DFT-r2SCAN predicts that monoclinic Ag2ZrTiN2S2 (0 0 1) [Pm] has a specific surface energy of 0.4 J/m².

DFT-r2SCAN predicts that the (210) surface of cubic perovskite SrCoO3 [Pm-3m] has a specific surface energy of 1.0 J/m².

DFT-r2SCAN gives orthorhombic Mo3B (1 3 0) [Cmcm] a specific surface energy of 3.0 J/m².

DFT-r2SCAN predicts that trigonal Sr2Mg3ZnP4 (01-12) [P3m1] has a specific surface energy of 0.6 J/m².